First-principles data

Formula  Space group  Theory  Result
Ba2Sr3Ca4  C2/m  DFT (r2SCAN)  mean Bader charge (Ba) 0.52 e; mean Bader charge (Sr) 0.48 e; mean Bader charge (Ca) -0.62 e
ZrRuGa5  P4/mmm, #123  DFT (r2SCAN)  mean Bader charge (Zr) 1.37 e; mean Bader charge (Ru) -0.96 e; mean Bader charge (Ga) -0.08 e
RhAgZn4  C2/m, #12  DFT (r2SCAN)  mean Bader charge (Rh) -0.68 e; mean Bader charge (Ag) -0.31 e; mean Bader charge (Zn) 0.25 e
La2AlSe  Cmcm  r²SCAN+rVV10  mean Bader charge (La) 1.36 e; mean Bader charge (Al) -1.21 e; mean Bader charge (Se) -1.52 e